Computed values

formula & space group & theory & bulk modulus [GPa] \\
\hline
Hf$_5$Ga$_2$Ge$_3$ & R$\bar{3}$m & MACE-MPA-0 (machine-learned potential) & 93 \\
NbW$_4$Si$_3$C$_8$ & P3m1 & PET-MAD-S 1.6 (machine-learned potential) & 224 \\
CrSO$_4$ & C2/c & DFT (PBEsol) & 18 \\
ScNi$_2$Ga & Cmcm & DFT (PBEsol) & 139 \\
Lu$_2$AsTe & P6$_3$/mmc & DFT (r2SCAN) & 79 \\
MnIrCoSn & F$\bar{4}$3m & hybrid DFT (HSE06) & 153 \\
Hf$_2$Co$_2$Zn & Immm & SevenNet-l3i5 (machine-learned potential) & 159 \\
BiBr3 & R-3 & HSE06+D3 & 8 \\